compound  symmetry  system  observed  functional  result
2H-AlP  -  -1% biaxial strain in the (0001) plane  unstrained AlP (zincblende, F-43m): smallest direct gap = 3.62 eV (300 K, excitonic gap, photoluminescence)  DSH  calculated smallest direct gap 3.514 eV
LuO₂Sc  R3̄m  -  -  HSE06 hybrid DFT  volume 16.0 Å³ per atom
In2AlAs3  P3m1  on the lattice of In2AlSb3  -  HSE06 hybrid DFT  calculated band gap 0.00 eV
BeO  P4₂/mnm  -1.2% biaxial strain in the (001) plane  -  r2SCAN meta-GGA  strain normal to the (001) plane 0.594 %